DFT results

gaseous Fe(C4H6)(CO)3⁺, doublet, cation of: (butadiene)tricarbonyliron by B2GP-PLYP-D3(BJ)//ωB97X-D3(BJ) -> ΔE$_{el}$(doublet → quartet) 1.06 eV
diamond cubic silicon (Fd$\bar{3}$m, #227), (N$_{Si}$–N$_{i}$) defect complex, charge 0, C2 symmetry, local vibrational mode: the 3rd highest of 4, shared by the defect's N and N by r²SCAN -> vibrational frequency in the harmonic approximation 727 1/cm, harmonic mode frequency ω (64-site supercell, Brillouin zone sampled at one point) 719 1/cm, harmonic LVM frequency (defect nitrogen pair as ¹⁵N¹⁵N instead of ¹⁴N¹⁴N) 709 1/cm, ω$_{harm}$ (²⁸Si → ³⁰Si at one Si 1.77 Å from defect N) 725 1/cm
N on O's site in amorphous In-Ga-Zn oxide (In:Ga:Zn = 1:1:2), at an O site originally bonded to Ga at 1.88 Å, Zn at 2.02 Å, Zn at 2.07 Å, Zn at 2.08 Å, Fermi level at the conduction band minimum, against ½N2 and ½O2 by r²SCAN (remark: a learned potential made the glass; not checked against measurements, and a related check on crystals missed; one site in one model; may include the glass's own relaxation; includes a lasting rearrangement of the glass) -> E$_{form}$, charge state -1 3.30 eV
isolated slab with 3 metal-atom layers built from bulk P21/c HfO$_{2}$ in the ($\bar{1}$11) orientation, clean slab by r2SCAN+rVV10 (remark: not checked against measurements; the k-mesh can miss a band edge) -> energy from the valence band maximum to the vacuum level (average of both surfaces) 6.84 eV, mean electron affinity of the two faces 2.40 eV, computed energy gap (counting any surface states) 4.4 eV
Pca2₁ HfO$_{2}$ with 3.12% Ni on cation sites, compensated by vacancies on 1.56% of O sites, no applied stress, random alloy modelled by one Hf$_{31}$NiO$_{63}$ SQS, single-domain, axis convention: 1 the longest axis, 3 parallel to P on the fluorite-referenced branch by r2SCAN+rVV10 (remark: not checked against measurements) -> elastic modulus C11 387 GPa, elastic modulus C22 399 GPa, elastic modulus C33 399 GPa, elastic modulus C23 132 GPa, elastic modulus C13 117 GPa, elastic modulus C12 149 GPa
cubic gallium arsenide, (C$_{As}$–Vac$_{As}$) defect complex, charge-state-specific ground-state geometry by DD-r2SCAN (remark: the pair may not be bound) -> trap level E$_{t}$ − E$_{v}$ (0/2−) 1.09 eV, ∂(ε(0/-2) − E$_{VBM}$)/∂P -42 meV/GPa, pressure coefficient of E$_{C}$ − ε(0/-2) 156 meV/GPa
reduced-density amorphous InGaZnO$_{4}$ (ρ = 5.53 g cm⁻³), O atom (bonded to 1 In, 1 Ga and 1 Zn at 1.83 to 2.11 Å) (the higher in coupling of 2 such), pristine structure from quench run 4 by LAK on r2SCAN geometries (remark: such values missed their lab check; a learned potential made the glass) -> ¹⁷O QCC (C_Q) 5.03 MHz
ordered Hf$_{0.5}$Zr$_{0.5}$O$_{2}$ (Pc, #7), F$_{i}$ center, ordered phase of the alloy, lowest-energy point on the hopping path by PBEsol (remark: a rival form or path lies close; not checked against measurements) -> lowest principal value of the force dipole tensor at defect charge q = -1, Fermi level at the top of the valence band (positive when it dilates the crystal) 1.9 eV, middle eigenvalue of the elastic dipole tensor, charge state -1, E$_{F}$ at the valence band maximum (positive for lattice expansion) 6.6 eV, highest principal component of the elastic dipole tensor, P$_{max}$ (charge state -1, Fermi level at the valence band maximum, positive for expansion of the host) 14.1 eV
TiN(100) (clean surface), tetrakis(dimethylamido)molybdenum adsorbed on a full inhibitor layer of acetylacetone (enol) (bound by Hacac → C5H7O2* + ½ H2; 3.4 per nm²), less one molecule per cell,, 1.78 nm² surface unit cell by optB88-vdW//r2SCAN+rVV10 (remark: not checked against measurements) -> adsorption energy for molecular (undissociated) adsorption, negative if favourable -0.83 eV
the reaction CCNC* → C2* + CN* on Al/Co-terminated CoAl(110) by harmonic transition-state theory on rev-vdW-DF2 (remark: this method missed its lab check on barriers; the program warned about an electronic state) -> log10 of the site-normalized backward rate constant in s⁻¹ at unit coverages, 300 °C 1.1
substitutional C at a lattice site 0.7 Å below the stepped Rh(211) surface, C displaced from the lattice site after relaxation by RPBE on rescaled rev-vdW-DF2 geometries (remark: the same calculation in rev-vdW-DF2 missed its lab check on pure metals; metastable, as a structure with a displaced host atom lies lower) -> reaction energy for C substitution on the Rh site, consuming CH$_{4}$(g) and producing 2 H$_{2}$(g) and Rh(s) 2.64 eV, energy of segregation from the corresponding site 4.5 Å deep to this site (negative if favorable) -0.91 eV
amorphous MoO$_{3}$ with 4.1 OH/nm² (model of the native oxide on Mo), reaction O-H* + HfCp(OMe)3 → O-Hf(OMe)3* + CpH (HfCp(OMe)3 = (cyclopentadienyl)trimethoxohafnium), at a gas pressure of 10 Pa, in a 1.46 nm² simulation cell by transition-state theory on r2SCAN+rVV10 (remark: this method missed its lab check on sticking probabilities; includes a rearrangement of the surface; one patch of a glass that a learned potential made; with estimated vibrations) -> base-10 logarithm of the per-site net rate in s⁻¹ at 150 °C, assuming no competing reactions 2.4, base-10 logarithm of the per-site net rate in s⁻¹ at 250 °C, assuming no competing reactions 3.9, base-10 logarithm of the per-site net rate in s⁻¹ at 350 °C, assuming no competing reactions 3.2, base-10 logarithm of the per-site net rate in s⁻¹ at 450 °C, assuming no competing reactions 2.1